First-principles data

BeS1−xSex (x = 0.754) in F-43m, #216, random alloy | r²SCAN | alloy formation energy relative to the end members: 9.6 meV atom⁻¹ | solid-solution interaction parameter W: 0.103 eV per shared site | D_calc: 3.85 g/cc | volume in excess of the Vegard's law prediction: 0.0 %